(101) face of alpha-cristobalite SiO$_{2}$ carrying 4.9 hydroxyls per square nanometre as single silanols, surface O atom (bonded to H and Si, and to Ti of the adsorbate; 0.1 Å above the adsorbate-free surface's top heavy atom; one of 2 alike) beside intact adsorbed TiF4, coverage = 0.61/nm2 by HSE06 ΔSCF on r2SCAN+rVV10 geometries (remark: its lab check passed, but had no case like this) -> O 1s core-level binding energy (CLBE, from the surface's pre-adsorption vacuum level, aligned to one measured peak) 539.50 eV, O 1s binding energy shift relative to the substrate peak 1.55 eV
amorphous HfO$_{2}$ surface with OH at an areal density of 6.7 nm⁻², surface O atom (bonded to 3 Hf, and to Cl of the adsorbate; 2.5 Å below the adsorbate-free surface's top heavy atom) beside intact adsorbed ClF3, coverage = 0.84/nm2 by PBEsol ΔSCF on r2SCAN+rVV10 geometries (remark: its lab check passed, but had no case like this; one small patch, and a learned potential made the glass; at best metastable, as a reacted form is lower) -> O 1s core-level binding energy (CLBE, from the surface's pre-adsorption vacuum level, aligned to one measured peak) 535.35 eV, O 1s binding energy shift relative to the substrate peak 0.84 eV
hydroxylated α-Al$_{2}$O$_{3}$(0001) termination with 15.3 μ-OH/nm², surface O atom (bonded to 2 Al, and to Al of the adsorbate; accepting an H bond from O; level with the adsorbate-free surface's top heavy atom) beside the adsorbed product of the step O-AlMe2* + H2O → O-AlMe(OH)* + CH4 (earlier: AlMe3 monomer binds at O-H and loses Me as CH4), coverage = 0.73/nm2 by HSE06 ΔSCF on r2SCAN+rVV10 geometries (remark: its lab check passed, but had no case like this; the product may have lower forms) -> O 1s core-level binding energy (CLBE, from the surface's pre-adsorption vacuum level, aligned to one measured peak) 533.80 eV, O 1s binding energy shift relative to the substrate peak -0.35 eV